1. Sn2Pb2SSe3 in P3m1, at 4.5 GPa: LDA me* 0.16 m0
2. C₈H₁₄O₄ in P1, +1% isotropic strain within the (010) plane: r2SCAN+D3(BJ) (remark: doubtful) me* 6.33 m0
3. MgCdZn2O4 in R3m, +3% biaxial strain in the (11-20) plane: GGA-PBEsol (remark: doubtful: the gap is so narrow that the bands may be inverted) me* 0.11 m0
4. N₂O in Pnma, [001], [100] shear strain component = +1.12%: HSE06+D3 (remark: doubtful: the differences between the cells may be largely numerical noise or rounding) me* 1.58 m0
5. C5H8Se3 in C2/c: rVV10 me* 1.90 m0
6. monoclinic WO₃ in P2₁/c, [010], [001] shear strain component = +4.5%: r2SCAN+SOC me* 0.47 m0; vs expt.: unstrained WO3 (P21/c): electron mass = 0.9 m_e (298 K, approximate value)
7. SiO₂ in P1, -1% uniaxial deformation along [100]: r²SCAN me* 0.58 m0; vs expt.: SiO2 (amorphous): electron mass = 0.5 m_e (film, tunnelling effective mass, thermally grown thin oxide, Fowler-Nordheim tunnelling)
8. Cs₃NaS₄ in Immm: GGA-PBEsol me* 0.51 m0
9. Na₅BiO₅ in C2/m: AM05 me* 0.38 m0
10. C₈H₄As₂ in P2₁/c, pressurized to 4 GPa: rVV10 (remark: doubtful: the cell isn't fully relaxed) me* 0.58 m0
11. Ba₂BiNbO₆ in P1̄: r²SCAN me* 0.50 m0
12. Sr₂BiI in R3̄m: LDA me* 0.33 m0
13. CsLi₂Cl₃ in P4̄m2: r²SCAN (remark: doubtful: two programs disagree under PBEsol) me* 0.70 m0
14. C22H12S2 in P21, at 2 GPa: HSE06+D3(BJ) me* 1.56 m0
15. K₃AlF₆ in I4/m: GGA-PBEsol me* 0.55 m0
16. PF3 in P63, at 4 GPa: rev-vdW-DF2 me* 1.68 m0
17. Ba₂LaTaO₆ in R3̄: BEEF-vdW (remark: doubtful) me* 0.96 m0
18. K₂PdCd₂Cl₈ in C2/m: r²SCAN (remark: doubtful) me* 3.31 m0
19. ZrSe2O6 in P-3m1: rev-vdW-DF2 (remark: doubtful) me* 1.04 m0
20. LuF3 in P63/mmc: WC me* 0.44 m0
21. Mg₄HgPbSe₄Te₂ in Cm, +3% isotropic strain within the (010) plane: SCAN+rVV10 me* 0.26 m0
22. HfPtO4 in I41md: GGA-PBEsol me* 0.99 m0
23. C₈H₉NOS in P1̄: r2SCAN+rVV10 (remark: doubtful) me* 3.72 m0
24. Cd2Mg3S3Se2 in Imm2, +1.6% biaxial strain in the (010) plane, other dimensions held: GGA-PBEsol me* 0.18 m0
25. reidite (ZrSiO4) in I41/a, -0.75% biaxial strain in the (110) plane: GGA-PBEsol (remark: doubtful) me* 3.47 m0
26. Mg₃N₂ in P3̄m1, +3% isotropic strain within the (112̄0) plane: optB88-vdW me* 0.15 m0
27. Xe in Fm-3m: HISS me* 0.45 m0
28. Sc₃Ga₂Al₂N₇ in R3m: r2SCAN+SOC me* 0.45 m0
29. CaS2C2O6Cl6 in R-3: rev-vdW-DF2 me* 1.58 m0
30. K₃TeO₃F₃ in R3, -1.5% isotropic strain within the (0001) plane: GGA-PBEsol me* 0.77 m0
31. Ga₃AlSe₂S₂ in P3m1, +1.2% uniaxial deformation along [11̄00]: rev-vdW-DF2 (remark: doubtful) me* 0.49 m0
32. YCuSTe in P2₁/c, [010], [100] shear strain component = +2.25%: GGA-PBEsol me* 0.32 m0